Calculated properties

At the DFT (r2SCAN) level, La5YAu6 (Immm) shows an electrons per atom (filled shells, Au 5d) of 9.6 and a band centre from the Fermi level (filled shells, Au 5d) of -4.88 eV.
At the DFT (r2SCAN) level, CeBi2Cu2O4S2 (I4/mmm) shows an electrons per atom (filled shells, Ce 5d) of 1.3, a band centre from the Fermi level (filled shells, Ce 5d) of -5.01 eV, an electrons per atom (filled shells, Ce 4f) of 0.9, a band centre from the Fermi level (filled shells, Ce 4f) of -2.42 eV, an electrons per atom (filled shells, Bi 6s) of 1.8 and a band centre from the Fermi level (filled shells, Bi 6s) of -10.09 eV.
According to r2SCAN+U, Ti3V5O16 (Cm) has an electrons per atom (filled shells, Ti 3d) of 1.9, a band centre from the valence band top (filled shells, Ti 3d) of -4.60 eV, an electrons per atom (filled shells, V 3d) of 2.9, a band centre from the valence band top (filled shells, V 3d) of -3.65 eV, an electrons per atom (filled shells, O 2p) of 4.8 and a band centre from the valence band top (filled shells, O 2p) of -3.87 eV.
At the DFT (r2SCAN) level, CaY2Cu2AgIn3 (Amm2) shows an electrons per atom (filled shells, Y 4d) of 2.2, a band centre from the Fermi level (filled shells, Y 4d) of -1.98 eV, an electrons per atom (filled shells, Cu 3d) of 9.7, a band centre from the Fermi level (filled shells, Cu 3d) of -3.06 eV, an electrons per atom (filled shells, Ag 4d) of 9.7 and a band centre from the Fermi level (filled shells, Ag 4d) of -5.49 eV.
At the DFT (r2SCAN) level, La6Rh3Au (P21/m) shows an electrons per atom (filled shells, Au 5d) of 9.6 and a band centre from the Fermi level (filled shells, Au 5d) of -4.96 eV.
At the r2SCAN+U level, Tl3SrNi2F9 (P-3m1) shows an electrons per atom (filled shells, Tl 6s) of 1.9, a band centre from the valence band top (filled shells, Tl 6s) of -2.17 eV, an electrons per atom (filled shells, Tl 6p) of 0.5, a band centre from the valence band top (filled shells, Tl 6p) of -3.01 eV, an electrons per atom (filled shells, Ni 3d) of 8.1 and a band centre from the valence band top (filled shells, Ni 3d) of -1.91 eV.
According to DFT (r2SCAN), YPt7Sn2Ge2 (I4/mmm) has an electrons per atom (filled shells, Y 4d) of 2.3, a band centre from the Fermi level (filled shells, Y 4d) of -3.43 eV, an electrons per atom (filled shells, Pt 5d) of 9.0, a band centre from the Fermi level (filled shells, Pt 5d) of -3.25 eV, an electrons per atom (filled shells, Sn 5s) of 1.6 and a band centre from the Fermi level (filled shells, Sn 5s) of -6.99 eV.
At the DFT (r2SCAN) level, Fe2Rh9Ir (P4/mmm) shows an electrons per atom (filled shells, Fe 3d) of 6.4, a band centre from the Fermi level (filled shells, Fe 3d) of -3.72 eV, an electrons per atom (filled shells, Rh 4d) of 8.2, a band centre from the Fermi level (filled shells, Rh 4d) of -3.02 eV, an electrons per atom (filled shells, Ir 5d) of 7.8 and a band centre from the Fermi level (filled shells, Ir 5d) of -3.72 eV.
According to r2SCAN+U, UMo2O8 (Pban) has an electrons per atom (filled shells, O 2p) of 4.7 and a band centre from the valence band top (filled shells, O 2p) of -4.08 eV.
At the DFT (r2SCAN) level, Ta2Ru5GaB2 (P4/mbm) shows an electrons per atom (filled shells, Ga 4p) of 2.2, a band centre from the Fermi level (filled shells, Ga 4p) of -3.64 eV, an electrons per atom (filled shells, B 2p) of 2.4 and a band centre from the Fermi level (filled shells, B 2p) of -4.59 eV.
According to DFT (r2SCAN), PbZnIn2O6 (R3) has an electrons per atom (filled shells, In 5s) of 0.6, a band centre from the valence band top (filled shells, In 5s) of -4.59 eV, an electrons per atom (filled shells, In 5p) of 0.7, a band centre from the valence band top (filled shells, In 5p) of -2.89 eV, an electrons per atom (filled shells, O 2p) of 5.0 and a band centre from the valence band top (filled shells, O 2p) of -1.97 eV.
According to DFT (r2SCAN), Cu2Au6Ga (P42/mnm) has an electrons per atom (filled shells, Cu 3d) of 9.8, a band centre from the Fermi level (filled shells, Cu 3d) of -2.47 eV, an electrons per atom (filled shells, Au 5d) of 9.7, a band centre from the Fermi level (filled shells, Au 5d) of -4.77 eV, an electrons per atom (filled shells, Ga 4s) of 1.4 and a band centre from the Fermi level (filled shells, Ga 4s) of -7.32 eV.
At the DFT (r2SCAN) level, Sr4In3Si (Pmm2) shows an electrons per atom (filled shells, In 5s) of 1.4, a band centre from the Fermi level (filled shells, In 5s) of -5.23 eV, an electrons per atom (filled shells, In 5p) of 2.8, a band centre from the Fermi level (filled shells, In 5p) of -1.45 eV, an electrons per atom (filled shells, Si 3p) of 3.7 and a band centre from the Fermi level (filled shells, Si 3p) of -1.50 eV.
According to DFT (r2SCAN), ZrCu3Zn9 (C2/m) has an electrons per atom (filled shells, Zr 4d) of 3.8, a band centre from the Fermi level (filled shells, Zr 4d) of -1.81 eV, an electrons per atom (filled shells, Cu 3d) of 9.8, a band centre from the Fermi level (filled shells, Cu 3d) of -3.44 eV, an electrons per atom (filled shells, Zn 3d) of 10 and a band centre from the Fermi level (filled shells, Zn 3d) of -7.61 eV.
At the DFT (r2SCAN) level, Ca3Cu (P4/mmm) shows an electrons per atom (filled shells, Cu 3d) of 9.9 and a band centre from the Fermi level (filled shells, Cu 3d) of -2.79 eV.
According to DFT (r2SCAN), NdNi2As2 (I4/mmm) has an electrons per atom (filled shells, As 4p) of 3.7 and a band centre from the Fermi level (filled shells, As 4p) of -4.65 eV.